Calculated properties

r²SCAN+U predicts that KCo<sub>2</sub>F<sub>6</sub> (space group P312) has a formation energy per atom of -2.44 eV atom⁻¹.
r²SCAN+U predicts that NaLi<sub>2</sub>MoF<sub>6</sub> (space group R3) has a formation energy per atom of -2.98 eV atom⁻¹.
r²SCAN+U+rVV10 gives ZnMn<sub>3</sub>F<sub>8</sub> (space group C222) a formation energy per atom of -2.80 eV atom⁻¹.
r²SCAN+rVV10 gives NiFeO<sub>2</sub>(OH)<sub>2</sub> (space group P1) a formation energy per atom of -1.24 eV atom⁻¹.
DFT (PBE) gives Na2La2Fe2Cl3 (space group P-3m1) a formation energy per atom of -1.21 eV atom⁻¹.
r2SCAN meta-GGA predicts that Li<sub>3</sub>Tl<sub>2</sub> (space group R-3m) has a formation energy per atom of -0.27 eV atom⁻¹.
r2SCAN meta-GGA gives Cu<sub>2</sub>MnSe<sub>4</sub> (space group I-42d) a formation energy per atom of -0.31 eV atom⁻¹.
optB86b-vdW predicts that La<sub>2</sub>TeI<sub>2</sub> (space group R-3m) has a formation energy per atom of -1.52 eV atom⁻¹.
r2SCAN meta-GGA gives KLiZnTe<sub>2</sub> (space group I-4m2) a formation energy per atom of -1.01 eV atom⁻¹.
DFT (PBEsol) gives B-type Nd2O3 (space group C2/m) a formation energy per atom of -3.36 eV atom⁻¹. Experiment gives Nd2O3 (A-type hexagonal, P-3m1) a formation enthalpy of -1810 kJ/mol, or -3.75 eV/atom (298 K).
r²SCAN+rVV10 gives Tl<sub>3</sub>InCl<sub>4</sub> (space group R3m) a formation energy per atom of -1.14 eV atom⁻¹.
DFT (PBE) gives Ta<sub>4</sub>VB<sub>5</sub> (space group Cmcm) a formation energy per atom of -0.81 eV atom⁻¹.
r²SCAN+U gives K<sub>3</sub>FeO<sub>5</sub> (space group I4/mcm) a formation energy per atom of -1.29 eV atom⁻¹.
DFT (PBE) predicts that FeHfTa<sub>4</sub>O<sub>13</sub> (space group Cm) has a formation energy per atom of -2.72 eV atom⁻¹.
r2SCAN meta-GGA gives CsLi<sub>2</sub>Ga<sub>2</sub>Sn<sub>2</sub> (space group R-3m) a formation energy per atom of -0.36 eV atom⁻¹.
r²SCAN+U+rVV10 predicts that ordered MoI<sub>0.5</sub>Br<sub>0.5</sub>Cl<sub>2</sub> (space group Amm2) has a formation energy per atom of -1.06 eV atom⁻¹.